First-principles data

Q: What does r2SCAN on HSE06 geometries give for a Si–O defect pair (Si_C–O_i) in 4H-carborundum (4H polytype, C(h) site, q = -1, S = 1/2, symmetry ~Cs) (remark: this charge is never the stable one)?
A: The N↑ − N↓ summed over all C atoms is 0.21 electrons, the N↑ − N↓ summed over all O atoms is 0.14 electrons and the N↑ − N↓ summed over all Si atoms is 0.65 electrons.